At the rev-vdW-DF2 level, an ordered monolayer of the amine C12H27N (R-NH2 → RNH2*, R = dodecyl) on pristine (110) surface of rutile SnO2 (Γ = 4.66 molecules nm⁻², 2/cell) (remark: not checked against measurements; sensitive to the slab's thickness; not every molecule is bonded to the surface) shows a reaction energy per molecule (from the uncoated surface and the gas, negative if favourable) of -2.21 eV and a reaction energy per area (from the uncoated surface and the gas, negative if favourable) of -10.3 eV/nm².

According to BEEF-vdW on rev-vdW-DF2 geometries, an ordered monolayer of the silanetriol C10H7F17O3Si (O-H* + R-Si(OH)3 → O-Si(OH)2R* + H2O, R = 1H,1H,2H,2H-perfluorodecyl) on hydroxylated monoclinic HfO2(001), with 7.6 bridging OH per nm² (3.79 molecules per nm², 1 per cell) (remark: not checked against measurements; the silanes aren't cross-linked) has a reaction energy per molecule (from the uncoated surface and the gas, negative if favourable) of -1.45 eV.

At the optB88-vdW on rev-vdW-DF2 geometries level, an ordered monolayer of the carboxylic acid C13H26O2 (R-COOH → RCOO* + ½ H2, R = dodecyl) on bare Al(111) (3.63 molecules per nm², 1 per cell) (remark: not checked against measurements; a thicker slab binds a little more weakly) shows a reaction energy per molecule (from the uncoated surface and the gas, negative if favourable) of -3.25 eV.

According to rev-vdW-DF2, an ordered monolayer of the amine C6H7N (R-NH2 → RNH2*, R = phenyl) on bare (001) surface of the monoclinic polymorph of ZrO2 (Γ = 3.73 molecules nm⁻², 1/cell) (remark: not checked against measurements; the surface may rebuild to a lower form) has a reaction energy per molecule (from the uncoated surface and the gas, negative if favourable) of -1.55 eV and a reaction energy per area (from the uncoated surface and the gas, negative if favourable) of -5.8 eV/nm².

According to BEEF-vdW on rev-vdW-DF2 geometries, an ordered monolayer of the carboxylic acid C11H5F17O2 (R-COOH → RCOO* + ½ H2, R = 1H,1H,2H,2H-perfluorodecyl) on pristine W(110) (Γ = 2.36 molecules nm⁻², 1/cell) (remark: not checked against measurements; a carboxylate has bent over, and binds through its carbon too) has a reaction energy per molecule (from the uncoated surface and the gas, negative if favourable) of -2.45 eV.

At the rev-vdW-DF2 level, an ordered monolayer of the sulfonic acid C4H10O3S (R-SO3H → RSO3* + ½ H2, R = butyl) on pristine Ta(110) (Γ = 5.21 molecules nm⁻², 2/cell) (remark: not checked against measurements) shows a reaction energy per molecule (from the uncoated surface and the gas, negative if favourable) of -2.64 eV, a reaction energy per area (from the uncoated surface and the gas, negative if favourable) of -13.8 eV/nm² and a work function of the uncoated surface of 5.00 eV.

At the rev-vdW-DF2 level, an ordered monolayer of the phosphonic acid C18H39O3P (R-PO(OH)2 → RPO3H* + ½ H2, R = octadecyl) on bare CoSi2(111), ending in a Si-Co-Si trilayer (3.28 molecules per nm², 2 per cell) (remark: not checked against measurements) shows a reaction energy per molecule (from the uncoated surface and the gas, negative if favourable) of -3.32 eV, a reaction energy per area (from the uncoated surface and the gas, negative if favourable) of -10.9 eV/nm² and a work function of the uncoated surface of 5.32 eV.

At the optB88-vdW on rev-vdW-DF2 geometries level, an ordered monolayer of the phosphonic acid C10H6F17O3P (R-PO(OH)2 → RPO3* + H2, R = 1H,1H,2H,2H-perfluorodecyl) on unmodified NiAl (110) surface (Γ = 3.46 molecules nm⁻², 2/cell) (remark: not checked against measurements) shows a reaction energy per molecule (from the uncoated surface and the gas, negative if favourable) of -3.57 eV.

According to r²SCAN+rVV10 on rev-vdW-DF2 geometries, an ordered monolayer of the amine C18H39N (R-NH2 → RNH2*, R = octadecyl) on pristine Rh(111) (Γ = 5.36 molecules nm⁻², 1/cell) (remark: not checked against measurements) has a reaction energy per molecule (from the uncoated surface and the gas, negative if favourable) of -2.46 eV and a work function of the uncoated surface of 5.25 eV.

According to r²SCAN+rVV10 on rev-vdW-DF2 geometries, an ordered monolayer of the sulfonic acid C12H26O3S (R-SO3H → RSO3* + ½ H2, R = dodecyl) on bare Au(111) (3.92 molecules per nm², 2 per cell) (remark: not checked against measurements; without the herringbone reconstruction) has a reaction energy per molecule (from the uncoated surface and the gas, negative if favourable) of -1.16 eV and a work function of the uncoated surface of 5.30 eV.

According to BEEF-vdW on rev-vdW-DF2 geometries, an ordered monolayer of the phosphonic acid C18H39O3P (R-PO(OH)2 → RPO3H* + ½ H2, R = octadecyl) on bare Co(0001) (4.76 molecules per nm², 1 per cell) (remark: not checked against measurements) has a reaction energy per molecule (from the uncoated surface and the gas, negative if favourable) of -2.33 eV and a work function of the uncoated surface of 5.14 eV.

According to BEEF-vdW on rev-vdW-DF2 geometries, an ordered monolayer of the carboxylic acid C3H6O2 (R-COOH → RCOO* + H*, R = ethyl, H* on a surface anion) on pristine (10-10) surface of wurtzite ZnO (Γ = 3.98 molecules nm⁻², 2/cell) (remark: not checked against measurements) has a reaction energy per molecule (from the uncoated surface and the gas, negative if favourable) of -2.02 eV.

At the rev-vdW-DF2 level, an ordered monolayer of the thiol C18H38S (R-SH → RS* + ½ H2, R = octadecyl) on unmodified ZrN (100) surface (Γ = 3.82 molecules nm⁻², 2/cell) (remark: not checked against measurements) shows a reaction energy per molecule (from the uncoated surface and the gas, negative if favourable) of -3.41 eV, a reaction energy per area (from the uncoated surface and the gas, negative if favourable) of -13.0 eV/nm² and a work function of the uncoated surface of 2.73 eV.

According to optB88-vdW on rev-vdW-DF2 geometries, an ordered monolayer of the thiol C4H10S (R-SH → RS* + ½ H2, R = butyl) on pristine Ti(0001) (Γ = 4.49 molecules nm⁻², 1/cell) (remark: not checked against measurements; r2SCAN+rVV10's magnetism here may be an artefact; without spin, though the layer may be magnetic) has a reaction energy per molecule (from the uncoated surface and the gas, negative if favourable) of -3.10 eV.

According to r²SCAN+rVV10 on rev-vdW-DF2 geometries, an ordered monolayer of the carboxylic acid C7H6O2 (R-COOH → RCOO* + ½ H2, R = phenyl) on bare tetragonal W2N(001), of the β-Mo2N type (3.64 molecules per nm², 2 per cell) (remark: not checked against measurements; the uncoated surface has a lower, rebuilt form; a carboxylate has bent over, and binds through its carbon too; a ring has leant over, and binds through its carbons) has a reaction energy per molecule (from the uncoated surface and the gas, negative if favourable) of -3.63 eV.

At the r²SCAN+rVV10 on rev-vdW-DF2 geometries level, an ordered monolayer of the phosphonic acid C18H39O3P (R-PO(OH)2 → RPO3H* + H*, R = octadecyl, H* on a surface anion) on alpha-phase Al2O3 with a clean exposed (1-102) plane (Γ = 4.11 molecules nm⁻², 1/cell) (remark: not checked against measurements) shows a reaction energy per molecule (from the uncoated surface and the gas, negative if favourable) of -5.87 eV.

According to r²SCAN+rVV10 on rev-vdW-DF2 geometries, an ordered monolayer of the thiol C12H23F3S (R-SH → RS* + ½ H2, R = 12,12,12-trifluorododecyl) on unmodified RuAl (110) surface (Γ = 3.19 molecules nm⁻², 2/cell) (remark: not checked against measurements; r2SCAN+rVV10's magnetism here may be an artefact) has a reaction energy per molecule (from the uncoated surface and the gas, negative if favourable) of -3.23 eV and a work function of the uncoated surface of 4.81 eV.

At the optB88-vdW on rev-vdW-DF2 geometries level, an ordered monolayer of the phosphonic acid C12H27O3P (R-PO(OH)2 → RPO3H* + H*, R = dodecyl, H* on a surface anion) on bare AlN(10-10) (2.59 molecules per nm², 2 per cell) (remark: not checked against measurements; protons moved, so the layer isn't quite the equation's product) shows a reaction energy per molecule (from the uncoated surface and the gas, negative if favourable) of -7.87 eV.

According to rev-vdW-DF2, an ordered monolayer of the amine C12H27N (R-NH2 → RNH2*, R = dodecyl) on bare Pt(111) (4.28 molecules per nm², 2 per cell) (remark: not checked against measurements) has a reaction energy per molecule (from the uncoated surface and the gas, negative if favourable) of -1.92 eV, a reaction energy per area (from the uncoated surface and the gas, negative if favourable) of -8.2 eV/nm² and a work function of the uncoated surface of 5.99 eV.

At the r²SCAN+rVV10 on rev-vdW-DF2 geometries level, an ordered monolayer of the alcohol C10H5F17O (R-OH → RO* + ½ H2, R = 1H,1H,2H,2H-perfluorodecyl) on pristine Ir(111) (Γ = 2.62 molecules nm⁻², 1/cell) (remark: not checked against measurements; a thicker slab probably binds a little more strongly) shows a reaction energy per molecule (from the uncoated surface and the gas, negative if favourable) of -0.83 eV.

At the BEEF-vdW on rev-vdW-DF2 geometries level, an ordered monolayer of the phosphonic acid C12H27O3P (R-PO(OH)2 → RPO3H* + ½ H2, R = dodecyl) on pristine Ru(10-10) (Γ = 3.49 molecules nm⁻², 2/cell) (remark: not checked against measurements) shows a reaction energy per molecule (from the uncoated surface and the gas, negative if favourable) of -2.66 eV and a work function of the uncoated surface of 4.96 eV.

At the BEEF-vdW on rev-vdW-DF2 geometries level, an ordered monolayer of the amine C10H6F17N (R-NH2 → RNH2*, R = 1H,1H,2H,2H-perfluorodecyl) on pristine (110) surface of rutile TiO2 (Γ = 3.49 molecules nm⁻², 2/cell) (remark: not checked against measurements; sensitive to the slab's thickness) shows a reaction energy per molecule (from the uncoated surface and the gas, negative if favourable) of -1.66 eV.

At the BEEF-vdW on rev-vdW-DF2 geometries level, an ordered monolayer of the sulfonic acid C8H18O3S (R-SO3H → RSO3* + H*, R = octyl, H* on a surface anion) on bare β-Ga2O3(010) (1.46 molecules per nm², 1 per cell) (remark: not checked against measurements; the uncoated surface has a lower, rebuilt form) shows a reaction energy per molecule (from the uncoated surface and the gas, negative if favourable) of -3.61 eV.

According to optB88-vdW on rev-vdW-DF2 geometries, an ordered monolayer of the alcohol C18H38O (R-OH → RO* + ½ H2, R = octadecyl) on pristine Cu(100) (Γ = 5.26 molecules nm⁻², 2/cell) (remark: not checked against measurements) has a reaction energy per molecule (from the uncoated surface and the gas, negative if favourable) of -2.57 eV.

At the r²SCAN+rVV10 on rev-vdW-DF2 geometries level, an ordered monolayer of the carboxylic acid C9H18O2 (R-COOH → RCOO* + ½ H2, R = octyl) on bare Re(0001) (3.81 molecules per nm², 1 per cell) (remark: not checked against measurements) shows a reaction energy per molecule (from the uncoated surface and the gas, negative if favourable) of -2.21 eV and a work function of the uncoated surface of 5.18 eV.

At the r²SCAN+rVV10 on rev-vdW-DF2 geometries level, an ordered monolayer of the phosphonic acid C11H25O4P (R-PO(OH)2 → RPO3H* + ½ H2, R = 11-hydroxyundecyl) on bare TiN(100) (3.74 molecules per nm², 1 per cell) (remark: not checked against measurements) shows a reaction energy per molecule (from the uncoated surface and the gas, negative if favourable) of -4.36 eV and a work function of the uncoated surface of 2.80 eV.

According to rev-vdW-DF2, an ordered monolayer of the alcohol C4H10O (R-OH → RO* + H*, R = butyl, H* on a surface anion) on pristine (110) surface of rutile GeO2 (Γ = 4.2 molecules nm⁻², 3/cell) (remark: not checked against measurements; sensitive to the slab's thickness; protons moved, so the layer isn't quite the equation's product) has a reaction energy per molecule (from the uncoated surface and the gas, negative if favourable) of -1.60 eV and a reaction energy per area (from the uncoated surface and the gas, negative if favourable) of -6.7 eV/nm².

According to r²SCAN+rVV10 on rev-vdW-DF2 geometries, an ordered monolayer of the sulfonic acid C18H38O3S (R-SO3H → RSO3* + H*, R = octadecyl, H* on a surface anion) on bare hexagonal La2O3(0001) (2.99 molecules per nm², 2 per cell) (remark: not checked against measurements; includes a rearrangement of the surface) has a reaction energy per molecule (from the uncoated surface and the gas, negative if favourable) of -4.34 eV.

At the optB88-vdW on rev-vdW-DF2 geometries level, an ordered monolayer of the carboxylic acid C7H6O2 (R-COOH → RCOO* + H*, R = phenyl, H* on a surface anion) on bare tetragonal SrTiO3(001), TiO2-ended (Γ = 4.95 molecules nm⁻², 3/cell) (remark: not checked against measurements) shows a reaction energy per molecule (from the uncoated surface and the gas, negative if favourable) of -2.31 eV.

According to r²SCAN+rVV10 on rev-vdW-DF2 geometries, an ordered monolayer of the alkyne C8H6 (R-C≡CH → RCC* + ½ H2, R = phenyl) on pristine Ag(111) (Γ = 3.97 molecules nm⁻², 2/cell) (remark: not checked against measurements) has a reaction energy per molecule (from the uncoated surface and the gas, negative if favourable) of -0.59 eV and a work function of the uncoated surface of 4.55 eV.